Calculated properties

Compound	Space group	Case	Theory	Remark	Result
reaction Ru(CO)₅* → Ru(CO)₄* + CO* on Al-terminated RuAl(100) precovered with 6.2 CO per nm²	-	lateral cell area: 1.61 nm²	harmonic transition-state theory on optB88-vdW//rev-vdW-DF2	the same calculation in rev-vdW-DF2 missed its lab check on clean surfaces' barriers; may be too fast, as any rise to the separated fragments isn't counted	log10 k_fwd (s⁻¹) at 200 °C 12.7; log10 k_fwd (s⁻¹) at 300 °C 13.1; log10 k_fwd (s⁻¹) at 400 °C 13.1
hydroxylated (1̄11) face of monoclinic-phase ZrO₂ bearing 4.5 bridging OH groups per square nanometer	-	Cl atom (in CH3AlCl; bonded to Al, and to Zr of the surface) of the adsorbed product of the step O-H* + AlMe2Cl → O-AlMeCl* + CH4, areal coverage of 0.75 per square nanometer	PBEsol ΔSCF on r²SCAN+rVV10 geometries	its lab check passed, but had no case like this; the product may have lower forms	Cl 2p3/2 core-level binding energy (CLBE, from the surface's pre-adsorption vacuum level, aligned to one measured peak) 204.01 eV
the reaction Cu(vtms)* → Cu* + vtms* on Al/Cu-terminated η2-CuAl(001) (axes b < c < a)	-	vtms: vinyltrimethylsilane, SiC5H12	r²SCAN+rVV10//rev-vdW-DF2	this method puts whole depositions too far uphill	reaction energy with each species adsorbed separately 0.25 eV
an intermediate of the gas-phase ligand exchange RhCl(PF3)2 + SiH(CH3)3 → RhH(PF3)2 + SiCl(CH3)3	-	singlet, whose only reacting bonds are the old Rh-Cl and the new Rh-H	ωB97X-D3(BJ)	-	d(Si–Cl) for the bond formed by the reaction 3.37 Å; Mayer bond order for the silicon–chlorine bond established in the course of the reaction 0.00
RuTi	Pm3̄m	vacancy-mediated migration of osmium, on the Ru sublattice, in a pair with one Ru vacancy	RPBE on r²SCAN geometries	the same calculation in r2SCAN missed its lab check	activation energy for diffusion with a frozen-in vacancy concentration 4.74 eV
gaseous HfMe	-	name: methylhafnium	binary-encounter-Bethe (BEB) theory on G0W0 levels//ωB97X-D3(BJ)	not checked against measurements	electron collisional ionisation rate coefficient in a Maxwellian plasma with kT_e = 2 eV 2.6e-15 m³/s; electron collisional ionisation rate coefficient in a Maxwellian plasma with kT_e = 3 eV 1.1e-14 m³/s; electron collisional ionisation rate coefficient in a Maxwellian plasma with kT_e = 5 eV 3.8e-14 m³/s; electron collisional ionisation rate coefficient in a Maxwellian plasma with kT_e = 10 eV 1.2e-13 m³/s
silicon interstitial close to the SiO₂/Si₃N₄ interface	-	site 2.4 Å deep on the a-Si₃N₄ side of interface 1, coordination 2 N + 1 O + 1 Si for q = +2, 2 N + 1 Si for q = -2	r²SCAN	one site in one model; the glass itself may hold the carrier; includes a wider rearrangement of the stack; the same calculation in HSE06 missed its lab check	thermodynamic charge-state transition energy (+2/+1) measured from the valence band top of amorphous Si₃N₄ 0.19 eV
amorphous indium titanium oxide (In:Ti = 5:1 in atomic ratio) with interstitial hydrogen	-	155-atom cell, configuration 6, Fermi energy at the conduction band edge, ½H₂ reference	HISS	a learned potential made the glass; not checked against measurements	site-minimum formation energy, charge +1 -0.93 eV; ΔEf(q = -1) at the lowest-energy site, with q = -1 limited to the hydride 0.33 eV
HNMe2 adsorbed on Ge(111), with one Cl on each top Ge atom	-	coverage 0.80 per nm², intact	r²SCAN+rVV10	the gap nearly closes, so it's sensitive to the cell and method	surface deformation energy 0.00 eV; ΔE_def of the adsorbate 0.00 eV; interaction term of the adsorption energy, with adsorbate and surface in their deformed geometries -0.26 eV; non-local van der Waals contribution to the adsorption energy -0.16 eV
amorphous InGaZnO₄	-	O atom (neighbours Zn at 1.91 Å (which has 4 O), Ga at 1.93 Å (5 O), In at 2.06 Å (5 O); 3.18 Å from the defect) at an O vacancy with one H 2.3 Å away (charge -1; as H on metal; the missing O was bonded to 3 In and 1 Ga; the metals nearest to the vacant site are In at 1.9 Å, In at 1.9 Å, Ga at 2.1 Å, In at 2.6 Å and Ga at 3.6 Å)	HSE06 on r²SCAN geometries	such values missed their lab check; a learned potential made the glass; it may ionize in a larger cell; metals trap two of the electrons, and in HSE06 such forms are almost never as stable as charge +1	C_Q(¹⁷O) 6.24 MHz; quadrupolar asymmetry parameter ηQ 0.73
amorphous Ga₂O₃	-	O atom (bonded to 4 Ga; to 3 Ga without the defect; 2.88 Å from the defect) at an O vacancy holding two H (charge +2; as one H on metal and a hydroxyl; the missing O was bonded to 3 Ga; nearest metals Ga at 1.8 Å, Ga at 1.8 Å, Ga at 2.3 Å, Ga at 2.9 Å and Ga at 3.3 Å)	HSE06 on r²SCAN geometries	such values missed their lab check; a learned potential made the glass	C_Q(¹⁷O) -3.40 MHz
zinc-blende GaP	F-43m	Mg on Ga's site next to O on P's site, charge -1, spin 1/2, about Cs symmetry, nucleus: Mg with 1 O at 2.00 Å and 3 P at 2.53 to 2.54 Å, part of the defect, 3.41 Å from the atom with the most spin	PBEsol on HSE06 geometries	the isotropic part lacks core polarization	²⁵Mg isotropic hyperfine coupling constant -2.92 MHz; anisotropic ²⁵Mg hyperfine coupling constant b (A∥ = a + 2b) -0.42 MHz
gas-phase adduct of Al(CH₃)₂Cl with PH₃ preceding protonolysis to Al(CH₃)(PH₂)Cl and CH₄	-	spin multiplicity 1	PW6B95-D3(BJ)//ωB97X-D3(BJ)	not checked against measurements	relative enthalpy ΔH at 298 K (isolated reactants taken as zero) -49.7 kJ mol⁻¹
H-terminated Si₀.₅Ge₀.₅(100)-(2×1) with one H per dimer atom	-	etch step (*Ge)(*GeH)(*Si)Si(OH) + H2O(g) + H2O(g) → (*Ge)(*Si)Si(OH)2 + *GeH2 + H2O(g) (H2O breaking the Si-Ge dimer bond, with a second H2O as the proton's relay), Si site with initial bond lengths Si–O 1.66 Å, Si–Si 2.36 Å, Si–Ge 2.40 and 2.46 Å, cleavage of the 2.46 Å bond, 1.22 nm² surface cell	RPBE//r²SCAN+rVV10	not checked against measurements; one random arrangement of the alloy	E_coads (both molecules before reaction, negative when bound) -0.37 eV; ΔE (separated reactants → separated products) -0.38 eV; ΔE (separated reactants → adsorbed products) -0.36 eV; E_des of the gaseous product -0.02 eV
amorphous InZnO_x (In/Zn = 1/5)	-	Zn atom (bonded to 4 O; 3.04 Å from the defect) at an O vacancy holding one H (charge +1; as H on metal; the missing O was bonded to 2 In and 1 Zn; nearest metals Zn at 2.0 Å, In at 2.1 Å, In at 2.5 Å, Zn at 2.8 Å and Zn at 3.2 Å)	r²SCAN	not checked against measurements; a learned potential made the glass; without the cell's charged background, about 0.2 eV higher per unit of positive charge; with the core hole its sign may differ	initial-state chemical shift of the Zn 1s binding energy from its mean in the defect-free film -0.35 eV; change in the atom's initial-state Zn 1s binding energy on introducing the defect 0.04 eV
gaseous MoO2(Me-amd)2	-	name: bis(N,N'-dimethylacetamidinato)dioxomolybdenum	G0W0@ωB97X-D3(BJ)//ωB97X-D3(BJ)	not checked against measurements	binding energy of occupied level 7 counted down from the HOMO, degenerate levels counted once 11.2 eV; binding energy of occupied level 8 counted down from the HOMO, degenerate levels counted once 11.3 eV; binding energy of occupied level 9 counted down from the HOMO, degenerate levels counted once 11.8 eV; binding energy of occupied level 10 counted down from the HOMO, degenerate levels counted once 12.4 eV; binding energy of occupied level 11 counted down from the HOMO, degenerate levels counted once 12.7 eV; binding energy of occupied level 12 counted down from the HOMO, degenerate levels counted once 13.0 eV
elementary step CH₃CH(CH₃)OH* ⟶ CH₃C(CH₃)OH* + H* on a Ru(0001) surface precovered with 1,5-cyclooctadiene at 1.3 nm⁻²	-	1.59 nm² cell, cod: 1,5-cyclooctadiene	harmonic transition-state theory on optB88-vdW//rev-vdW-DF2	the same calculation in rev-vdW-DF2 missed its lab check on clean surfaces' barriers; may be too fast, as any rise to the separated fragments isn't counted	log10 k_fwd (s⁻¹) at 200 °C 4.0; log10 k_fwd (s⁻¹) at 300 °C 5.5; log10 k_fwd (s⁻¹) at 400 °C 6.6
NH2 adsorbed on Rh(211) precovered with 1.7 acac per nm²	-	1.78 nm² cell, acac: acetylacetonate	optB88-vdW//rev-vdW-DF2	the same calculation in rev-vdW-DF2 missed its lab check on clean surfaces	ΔE_form (ref. NH₃(g) and H₂(g)) -0.94 eV
(110) surface of α-PdCl₂	-	reaction Pd* + 2 Cl* + HI(g) → Pd vacancy + PdClI(g) + HCl(g) at a top Pd atom (originally bonded to 4 Cl), A = 1.55 nm² per surface cell	RPBE//r²SCAN+rVV10	r2SCAN+rVV10 missed its lab check on which materials etch; another spin state is close in energy	overall reaction energy per removed atom 1.76 eV
V-doped 2H-MoS₂ (P63/mmc) with 3.12% of Mo sites substituted (5.8×10²⁰ cm⁻³)	-	bulk layered compound, periodic impurities in the neutral charge state, lattice vectors from r2SCAN+rVV10 before doping, SOC off	HSE06 on r²SCAN+rVV10 geometries	not checked against measurements	depth of the Fermi level below the VBM 0.318 eV; energy difference between the conduction band edge and the Fermi level (Ec − EF) 1.712 eV
tetragonal (P42/nmc) HfO2 with Y on 3.12% of the cation sites and V on 3.12% of the cation sites	-	stress-free, one quasi-random Hf30YVO64 cell	r²SCAN	not checked against measurements; the tetragonal cell is distorted, and is tetragonal only on average	pseudocubic short-axis length 5.070 Å; intermediate pseudocubic lattice parameter 5.082 Å; max(apc, bpc, cpc) 5.222 Å
a-In–Ga–Zn–O with cation ratio In:Ga:Zn = 5:1:3	-	O atom (bonded to 3 In and 2 Zn; to 2 In and 2 Zn without the defect; 2.80 Å from the defect) at an O vacancy with one H 3.7 Å away (charge +1; as H on metal; the missing O was bonded to 3 In and 1 Zn; the metals nearest to the vacant site are Zn at 1.6 Å, In at 2.1 Å, In at 2.6 Å, Zn at 3.0 Å and In at 3.0 Å)	r²SCAN	such values missed their lab check; a learned potential made the glass	C_Q(¹⁷O) -1.69 MHz; quadrupolar asymmetry parameter ηQ 0.45
4H-SiC (P63mc) doped with 7.6×10²⁰ cm⁻³ O (1.56% of the Si sublattice)	-	neutral periodic dopants at a hexagonal site (4 C neighbours), undoped r2SCAN lattice, m site symmetry, no spin-orbit	LAK on r²SCAN geometries	not checked against measurements; another form is close in energy, and other methods may prefer it	doping-induced valence band edge shift (aligned at the host cores) 0.052 eV; Bloch spectral weight of the VB edge 73 %; oxygen character of the valence band edge 5.8 %; VBM exchange splitting ΔEex (minority − majority) 0.014 eV; doping-induced conduction band edge shift (aligned at the host cores) 0.040 eV; spectral weight retained by the conduction band edge 80 %
gas-phase dissociative electron attachment e⁻ + LaCl2(NEt2) → LaCl2⁻ + NEt2	-	-	r²SCAN-D4//ωB97X-D3(BJ)	not checked against measurements	thermochemical threshold at 0 K 2.29 eV